orthorhombic MgAl₂GeAs₄ [Pmn2₁] / r²SCAN+rVV10 / density 3.97 g/cm³ / energy above competing phases 17 meV/atom / cohesive energy 3.67 eV/atom
monoclinic Ag₇CuAl₇BTe₁₆ [P2] / HSEsol / density 5.49 g/cm³ / energy above competing phases 78 meV/atom
orthorhombic Cu₂Cd₂Zn₂GeS₇ [Imm2] / DFT-r2SCAN / density 4.50 g/cm³ / energy above competing phases 47 meV/atom / cohesive energy 3.32 eV/atom
hexagonal Be₃Ga₂Si₆O₁₈ [P6/mcc] / DFT-r2SCAN / density 2.98 g/cm³ / energy above competing phases 4 meV/atom / cohesive energy 6.17 eV/atom
W3Ni4Pt2 [P21/m] / DFT-r2SCAN / density 16.37 g/cm³ / energy above competing phases 61 meV/atom / cohesive energy 6.10 eV/atom / states at Fermi level 0.70 per eV per atom
monoclinic Co₂O₃ [C2/c] / r²SCAN+U+rVV10 / density 5.08 g/cm³ / energy above competing phases 304 meV/atom; vs experiment: Co2O3 (phase not stated): density = 5.18 g/cm³ (given as specific gravity)
CsLa2AgTe4 [P21/c] / r²SCAN+rVV10 / density 5.61 g/cm³ / energy above competing phases 36 meV/atom / cohesive energy 4.25 eV/atom
hexagonal Hf₂Hg [P6₃/mmc] / DFT-r2SCAN / density 14.05 g/cm³ / energy above competing phases 129 meV/atom / cohesive energy 4.43 eV/atom / states at Fermi level 0.71 per eV per atom